Calculated properties

* aqueous species Ti(NH3)(OH)(H2O)4²⁺, spin-1/2 octahedral complex: ωB97M-V/SMD//B3LYP-D4 with no outer waters Ti IAO atomic charge 1.40 e, intrinsic atomic orbital charge on the ammonia ligand 0.23 e, mean IAO charge of the aqua ligands 0.18 e, IAO partial charge of the OH ligand -0.37 e, partial charge on the most positive H atom from intrinsic atomic orbital analysis 0.445 e, integrated spin density on Ti 1.01
* [Ti(C6H4O2)(OH)(H2O)4]+ in water, pentagonal bipyramidal, singlet, ligand bound by 2 phenolic O; ligand, in any protonation state: catecholate: ωB97M-V/SMD//B3LYP-D4 with no outer waters Ti IAO atomic charge 1.52 e, IAO-based charge of coordinated 1,2-benzenediolate -0.90 e, mean IAO charge of the aqua ligands 0.18 e, IAO partial charge of the OH ligand -0.33 e, partial charge on the most positive H atom from intrinsic atomic orbital analysis 0.442 e